Calculated properties

Within MACE-MPA-0 (machine-learned potential), TiCo₂NiSi₂ [P2₁/m] is found to have a formation energy from the elements of -0.7 eV atom⁻¹.

Within r²SCAN, Sr₃Pd₆Sn₃As₂P [Fmm2] is found to have a formation energy from the elements of -0.8 eV atom⁻¹.

Ti₈C₂N [C2/m] was studied in AM05 (remark: doubtful: it includes the strain energy of another functional's geometry), where its formation energy from the elements equals -0.7 eV atom⁻¹.

SrGaSiH [P3m1] was studied in PET-MAD-S 1.6 (machine-learned potential), where its formation energy from the elements equals -0.5 eV atom⁻¹.

IrRhSn [Pnma] was studied in vdW-DF3-opt2 (remark: doubtful: it includes the strain energy of another functional's geometry), where its formation energy from the elements equals -0.1 eV atom⁻¹.

Within SG4, InGa₃AlP₃As₂ [C222] is found to have a formation energy from the elements of -0.3 eV atom⁻¹.

Ca₂ZrSnP₂N₂ [P2/m] was studied in revTPSS (remark: doubtful: it includes the strain energy of another functional's geometry), where its formation energy from the elements equals -0.7 eV atom⁻¹.

Fe₅Al₃ [Cmmm] was studied in LDA, where its formation energy from the elements equals -0.3 eV atom⁻¹.

Within PBEsol, TaMo₃ [C2/m] (remark: doubtful: it relaxed to a cell whose proportions differ from the given one's by over 8%) is found to have a formation energy from the elements of -0.1 eV atom⁻¹.

two-layer pseudowollastonite (CaSiO3) [C2/c] was studied in HSE06, where its formation energy from the elements equals -3.1 eV atom⁻¹. Experimentally, it has a formation enthalpy of -389.2 kcal/mol (pseudowollastonite, 298 K).

Within PET-OMAD-S+D3(BJ) (machine-learned potential), SrMg₅Se₆ [C2/m] is found to have a formation energy from the elements of -1.4 eV atom⁻¹.

MgLa₂Y [P4mm] was studied in MS-B86bl (remark: doubtful: it includes the strain energy of another functional's geometry), where its formation energy from the elements equals 0.0 eV atom⁻¹.

TiNb₂Cu₁₂ [I4/m] was studied in r2SCAN+rVV10 (remark: doubtful: it includes the strain energy of another functional's geometry), where its formation energy from the elements equals 0.1 eV atom⁻¹.

BeZnSe₂ [Pmc2₁] was studied in MACE-MPA-0 (machine-learned potential), where its formation energy from the elements equals -0.7 eV atom⁻¹.

Within MACE-MPA-0 (machine-learned potential), VCo₄Ga₃ [I4/mmm] is found to have a formation energy from the elements of -0.3 eV atom⁻¹.

Within PET-OMat-S+D3(BJ) (machine-learned potential), Sn₂PtS₆ [C2/m] is found to have a formation energy from the elements of -0.5 eV atom⁻¹.

VRh₄Pt₄ [I4/mmm] was studied in r²SCAN, where its formation energy from the elements equals -0.3 eV atom⁻¹.

Within MACE-MPA-0 (machine-learned potential), orthorhombic CaGe₂O₅ is found to have a formation energy from the elements of -2.2 eV atom⁻¹.

ThRh₂B₂C [I4/mmm] was studied in MS-B86bl (remark: doubtful: it includes the strain energy of another functional's geometry), where its formation energy from the elements equals -0.7 eV atom⁻¹.

Within optB88-vdW, Au₆In₂BiSb₃ [Pm] (remark: doubtful: it includes the strain energy of another functional's geometry) is found to have a formation energy from the elements of 0.0 eV atom⁻¹.

Within HSE06, Cd2ZnSSe2 [P3m1] is found to have a formation energy from the elements of -0.8 eV atom⁻¹.

Within HSE06, CaSc2In3 [P4/mmm] (remark: doubtful: it includes the strain energy of another functional's geometry) is found to have a formation energy from the elements of -0.5 eV atom⁻¹.

ordered In₀.₂₅Ga₀.₇₅Se [Cm] was studied in SevenNet-l3i5+D3(BJ) (machine-learned potential), where its formation energy from the elements equals -0.5 eV atom⁻¹.

SrMgO₂ [P3₁21] was studied in LDA, where its formation energy from the elements equals -2.9 eV atom⁻¹.

Within r2SCAN+SOC, RaAg₂SnSe₄ [I222] (remark: doubtful: it includes the strain energy of another functional's geometry) is found to have a formation energy from the elements of -0.9 eV atom⁻¹.

Ag3InP2O8 [C2/m] was studied in r²SCAN, where its formation energy from the elements equals -1.7 eV atom⁻¹.

A sheet of PuOI [P4/nmm] (1 layer) was studied in SevenNet-0 (machine-learned potential) (remark: doubtful: it includes the strain energy of another functional's geometry), where its formation energy from the elements equals -2.4 eV atom⁻¹.

Within PBEsol, Pt₄Au₄MgAg₇ [R3m] is found to have a formation energy from the elements of -0.1 eV atom⁻¹.

Within MACE-MPA-0 (machine-learned potential), Zr₃Fe₂Au [P4/mmm] is found to have a formation energy from the elements of -0.3 eV atom⁻¹.

Within MS1, GdNi₄As₂ [P4₂/mnm] (remark: doubtful: it includes the strain energy of another functional's geometry) is found to have a formation energy from the elements of -0.6 eV atom⁻¹.

Within SCAN+rVV10, NaMn3O6 [C2/m] (remark: doubtful: it includes the strain energy of another functional's geometry) is found to have a formation energy from the elements of -2.2 eV atom⁻¹.

Within HSE06, La2RhPtP2 [P-6m2] (remark: doubtful: it includes the strain energy of another functional's geometry) is found to have a formation energy from the elements of -1.5 eV atom⁻¹.